Computed values

formula	space group	case	functional	remark	result
aqueous [Fe(NH3)3(OH)(H2O)]⁺	-	trigonal bipyramidal, quintet	B3LYP-D4/C-PCM with no outer waters	-	max. harmonic vib. freq. 3838 cm⁻¹
gaseous SnCp(OH)⁻	-	doublet, rearranged, anion of: (cyclopentadienyl)(hydroxo)tin	ωB97X-D3(BJ)	-	zero point energy (ZPE) 2.565 eV
densified form of amorphous SiO2	-	one CO2 molecule, lowest-energy solute site in one amorphous cell, centred 3.02 Å from the nearest atom of the solute-free host, minimum solute–host separation r(O–O) = 2.68 Å	PBE0-D3(BJ) on r²SCAN+rVV10 geometries	not checked against measurements; the glass is a bond-switching model	E_sol (vs. free gas, < 0 if bound) -0.16 eV
gaseous ZrCl4(PH3)⁺	-	doublet, cation of: tetrachloro(phosphine)zirconium	ωB97X-D3(BJ)	-	shortest distance from the central zirconium atom to a ligand chlorine atom 2.276 Å; maximum centre-to-ligand Zr–Cl distance 2.375 Å; interatomic distance d(Zr-P) 3.091 Å; smallest Cl–Zr–Cl valence angle 104 degrees; largest ∠Cl–Zr–Cl 114 degrees; smallest Cl–Zr–P bond angle 59 degrees
MoSi2	I4/mmm	freestanding 0.68 nm thick membrane with (110) surface orientation, made, 3-atomic-layer slab, ordered F adsorption on the top side at a coverage of 5.6 × 10¹⁴ atoms/cm², conduction along [1-10] at 300 K	r2SCAN	not checked against measurements	ballistic conductance per unit width at E − E_F = -0.2 eV 6.36 G₀/nm; ballistic conductance per unit width at E − E_F = -0.1 eV 5.19 G₀/nm; ballistic conductance per unit width at E − E_F = +0.1 eV 3.85 G₀/nm; ballistic conductance per unit width at E − E_F = +0.2 eV 4.10 G₀/nm
gaseous MoCp2(OMe)2⁺	-	doublet, cation of: bis(cyclopentadienyl)dimethoxomolybdenum	ωB97X-D3(BJ)	-	shortest distance from the central molybdenum atom to a ligand carbon atom 2.323 Å; maximum centre-to-ligand Mo–C distance 2.392 Å; shortest distance from the central molybdenum atom to a ligand oxygen atom 1.920 Å; maximum centre-to-ligand Mo–O distance 1.932 Å; ∠Cp–Mo–Cp 133 degrees; lowest value of ∠Cp_cent–Mo–O 105 degrees
rock salt-type ZnO:Cd (25% of cations)	-	zero external stress, random alloy modelled by one Zn36Cd12O48 SQS	LDA	the same calculation in r2SCAN+rVV10 missed its lab check	total energy relative to the wurtzite structure 174.5 meV per formula unit
B-doped wurtzite GaN with B on 16.7% of cation sites	-	(0001)-oriented film at -2% biaxial strain, single Ga40B8N48 special quasirandom structure	r²SCAN+rVV10	not checked against measurements	squared thickness-mode coupling factor k_t² 0.0 %
bare Cu(111)	-	ordered monolayer of the thiol C18H38S (R-SH → RS* + ½ H2, R = octadecyl)	BEEF-vdW on rev-vdW-DF2 geometries	this kind of calculation missed its lab check; without the metal adatoms that real thiolates bind	packing density with the lowest energy per molecule among 3.64, 4.55 and 5.21 4.55 molecules/nm²
mono-H-terminated Si(100)-(2×1) (one H bonded to each dimer atom)	-	etch step (*Si)2(*SiH)SiF + H2O(g) → (*Si)(*SiH)SiF(OH) + *SiH (H2O breaking the Si-Si back bond), in-plane supercell area: 1.18 nm2	r²SCAN+rVV10	this method missed its lab check on barriers	activation energy from the adsorbed state 1.40 eV; relative energy of the transition state, with the separated reactants as zero 1.05 eV; backward reaction barrier 1.49 eV; overall activation energy, taken as the largest climb from any state to a later one 1.40 eV
the aqueous oxidation of the Si-H bond of Si(GeH3)2F-H (a cluster model of SiGe) by peracetic acid	-	3 further explicit waters, etchant at 1 mol/L, multistep oxidation	r²SCAN-D4/SMD//B3LYP-D4	this method missed its lab check	overall free-energy barrier ΔG‡ (25 °C, largest climb from the reactants or any earlier minimum) 45.3 kJ/mol; log10 of the Eyring rate constant per bond (s⁻¹) at 25 °C and 1 M etchant 4.9
gaseous AlCl(OMe)⁻	-	singlet, anion of: chloro(methoxo)aluminium	ωB97X-D3(BJ)	-	interatomic distance d(Al-Cl) 2.335 Å; interatomic distance d(Al-O) 1.763 Å; Cl-Al-O bond angle 99 degrees
reaction CuH* + H* → Cu* + H2* on Al-terminated θ-CuAl2(001)	-	-	harmonic transition-state theory on rev-vdW-DF2	this method missed its lab check on barriers; the surface itself rearranges; the saddle is only one stage's, and another may be higher; DFT didn't follow the whole path	300 °C reverse rate constant per site at unit coverages, log10(k/s⁻¹) 8.1
amorphous indium gallium zinc oxide with an atomic ratio of In:Ga:Zn = 10:1:1	-	O atom (bonded to 3 In at 2.05 to 2.12 Å), pristine structure from quench run 1	HSE06 on r²SCAN geometries	such values missed their lab check; a learned potential made the glass	¹⁷O quadrupole coupling C_Q (eQV_zz/h) 4.63 MHz
amorphous InGaZnO4 with a low mass density of 5.24 g cm⁻³	-	O atom (bonded to 1 In, 1 Ga and 1 Zn; 3.10 Å from the defect) at interstitial H (charge +1; as a hydroxyl; nearest metals In at 2.6 Å, In at 2.7 Å, Ga at 3.0 Å, Ga at 3.1 Å and Zn at 3.1 Å)	r2SCAN	such values missed their lab check; a learned potential made the glass	¹⁷O quadrupole coupling C_Q (eQV_zz/h) 6.16 MHz; η (EFG) 0.10
silicon dangling bond back-bonded to one oxygen and two germanium atoms near the interface of HfO2/SiO2 on Si0.75Ge0.25(001) biaxially strained to match silicon	-	0.4 Å into the Si0.75Ge0.25 from interface 4, the lower (001) face of Si0.75Ge0.25 against SiO2, total charge -1, reaction: Si-H + H in a bond of the channel → bare Si + H2	r2SCAN	one path at one site in one model; the bonds that change differ from those named; an end point may not be fully relaxed; the products have a lower arrangement; the same calculation in HSE06 missed its lab check	energy of the final state relative to the neutral dangling bond alone, H2 in the gas and an electron at the conduction edge of Si0.75Ge0.25 -0.02 eV
sixth transition state in the aqueous cleavage of the Si-N bond of Si(NH2)3-NHSiH3 (a cluster model of silicon nitride) by water (helped by ethylenediamine)	-	3 further explicit waters, etchant at 1 mol/L, associative path; at this point: Si-N breaks	ωB97M-V/SMD//B3LYP-D4	-	Si-N Wiberg bond order (bond to the leaving group) 0.17; IAO atomic charge at the Si centre 1.73 e; IAO partial charge of the leaving nitrogen atom -0.99 e
gas-phase reaction Ti(NEtMe)(OMe)3 → TiH(OMe)3 + MeN=CHMe	-	-	transition-state theory on CCSD(T)//PBE0-D3(BJ)	not checked against measurements	base-10 logarithm of the high-pressure limiting rate constant (in s⁻¹) at 200 °C -7.3; base-10 logarithm of the high-pressure limiting rate constant (in s⁻¹) at 300 °C -3.8; base-10 logarithm of the high-pressure limiting rate constant (in s⁻¹) at 400 °C -1.3
an extra Ru atom in amorphous Ti42C17N41	-	relaxed from the largest voids, mean over sites	r2SCAN	a learned potential made the glass	q_Bader(Ru) at the lowest-barrier saddle point 0.30 e; atoms-in-molecules (AIM) volume of Ru at the saddle of the easiest diffusion jump 17.1 Å3; local magnetic moment of Ru at the transition state of the lowest-barrier jump 0.0 μB; nearest-neighbour distance of Ru at the saddle point of the lowest-barrier hop 2.02 Å
monoclinic HfO2	P21/c	Mn replacing Hf, total spin moment of 3 μB in the 0 charge state and 4 μB in the -1 charge state	r2SCAN	the host also self-traps holes; such energies were too low in their lab check	E_em^vert (h⁺ capture, initial q = -1) 0.66 eV; vertical photoionisation energy for hole release from charge state 0 3.00 eV
clean ruthenium (0001) surface	-	reaction CCTBA → C12H9Co2O6* + H* (by C-H scission; CCTBA = dicobalt hexacarbonyl tert-butylacetylene), 1.01 nm² periodic slab model	rev-vdW-DF2//r²SCAN+rVV10	not checked against measurements	reaction energy to the adsorbed products, relative to the separated reactants -6.85 eV
Nb	Im-3m	Ag migration by the vacancy mechanism, path: the lowest for long-range travel, on Nb's site, paired with a vacancy of Nb	PBEsol	this method makes the host too soft in shear; a rival form or path lies close; this method missed its lab check	strain derivative of the migration barrier for biaxial strain in the (110) plane (tensile positive), minimum over orientations -68 meV/%; highest slope of migration energy vs. tensile biaxial strain in the (110) plane among hop orientations 57 meV/%; change in migration barrier per unit tensile strain, uniaxial stress along [100] -3 meV/%
reaction Ir(C2H4)2(acac)* → Ir(C2H4)(acac)* + C2H4* on Ir(211) precovered with 4.4 Al per nm²	-	1.82 nm² cell, acac: acetylacetonate	r²SCAN+rVV10//rev-vdW-DF2	the same calculation in rev-vdW-DF2 missed its lab check on clean surfaces' barriers; DFT didn't follow the whole path; the clean surface's value is doubtful; it binds differently on the clean surface	E_TS(covered) − E_TS(clean), both relative to the gas phase 0.03 eV
vacuum-separated ZrO2 (010) slab containing 6 cation planes and constructed from the non-centrosymmetric orthorhombic structure (space group Pca2_1)	-	c as the polar axis, 1 surface oxygen exchanged one-for-one for NH on each side per 27 Å² cell	HSE06 on r²SCAN+rVV10 geometries	this method missed its lab check; sensitive to the arrangement of H; the k-mesh can miss a band edge	IE from the bulk valence band edge (two-face mean) 7.56 eV